DFT results

HSE06 at r2SCAN's lattice predicts that a vacancy of O next to interstitial H in wurtzite BeO [P63mc] (charge -1, Cs symmetry, local vibrational mode: the 3rd highest of 3) has a harmonic wavenumber of 1493 cm-1.

optB88-vdW//rev-vdW-DF2 gives CH2C(O)CC(CH)O(a) → CH2C(O)CCO(a) + CH(a) on oxygen-precovered iridium (211) at 3.7 O nm⁻² (in-plane cell area 1.09 nm²) (remark: not checked against measurements) a reaction energy (each species adsorbed separately) of -0.04 eV.

harmonic transition-state theory on r2SCAN+rVV10//rev-vdW-DF2 gives the reaction Ru(C2H5)Cp(CO)2* → RuCp(CO)2* + C2H5* on Ru(0001) precovered with 3.1 C2H5 per nm² (in-plane cell area 1.59 nm²) (remark: the same calculation in rev-vdW-DF2 missed its lab check on clean surfaces' barriers; the barrier may be too high, as the path starts above the reactants' lowest state; any barrier to entering the layer is left out; may be too fast, as any rise to the separated fragments isn't counted) a log10 of the reaction probability per collision from the gas (300 °C, if the layer doesn't block it) of 0.0.

HSE06 gives a substitutional cobalt impurity at the silicon site in zinc-blende SiGe (ordered alloy, q = 0, S = 1/2, approximately C_3v symmetry) (remark: may be spin-contaminated) a net spin on all the Co atoms of 2.09 electrons, a net spin on all the Ge atoms of -0.76 electrons and a net spin on all the Si atoms of -0.33 electrons.

DD-PBE0 on HSE06 geometries predicts that a substitutional manganese impurity at the gallium site in zinc-blende GaP (charge 0, spin 2, about C3v symmetry, nucleus: Mn with 4 P at 2.40 to 2.42 Å, part of the defect and with the most spin) (remark: transition-metal guests' couplings missed their lab check; the orbital term is left out, and may be large) has an isotropic ⁵⁵Mn hyperfine coupling a of -64.9 MHz and an axial ⁵⁵Mn hyperfine coupling b (A∥ = a + 2b) of -8.56 MHz.

LAK on r2SCAN geometries predicts that an O atom (bonded to 2 Ga and 1 Zn; 3.81 Å from the defect) (the higher in coupling of 2 such) at an O vacancy with one H 3.8 Å away (charge -1; as H on metal; the missing O was bonded to 3 Ga; the metals nearest to the vacant site are Ga at 1.4 Å, In at 2.1 Å, Zn at 2.4 Å, Ga at 3.3 Å and Ga at 3.4 Å) in amorphous In-Ga-Zn oxide (In:Ga:Zn = 1:3:2) (remark: such values missed their lab check; a learned potential made the glass; metals trap two of the electrons, and in HSE06 such forms are almost never as stable as charge +1) has a quadrupole coupling C_Q of ¹⁷O of 5.00 MHz.

r2SCAN on r2SCAN+rVV10 geometries predicts that a Cl atom (in ClMoO2; bonded to Mo) of the adsorbed product of the step MoO2Cl2 → MoO2Cl* + Cl* on bare InAs(110) (coverage 0.64 per nm²) (remark: the product may have lower forms) has a Bader charge of Cl (ground state) of -0.46 e.

optB88-vdW//rev-vdW-DF2 predicts that CH2NCH2 adsorbed on Al-terminated Ni2Al3(10-11) (remark: the same calculation in rev-vdW-DF2 missed its lab check) has a formation energy (against CH4(g), NH3(g) and H2(g)) of 1.13 eV.